Simulation summary

Within PET-OMAD-S (machine-learned potential), Ag$_{3}$Bi$_{2}$ intermetallic [P$\bar{3}$m1, trigonal] is found to have a formation energy per atom of 0.10 eV per atom.

TiSiO$_{4}$ (titanium orthosilicate) [R$\bar{3}$m, rhombohedral] was studied in PBE, where its formation energy per atom equals -2.86 eV per atom.

Within PBE+U, cesium iron tungsten oxide (CsFeW$_{2}$O$_{8}$) [P$\bar{3}$c1, trigonal] is found to have a formation energy per atom of -2.10 eV per atom.

VN (vanadium nitride) [P6$_{3}$/mmc, hexagonal] was studied in WC, where its formation energy per atom equals -1.20 eV per atom. Experiment gives VN (cubic, Fm-3m) a formation enthalpy of -217.1 kJ/mol (298 K).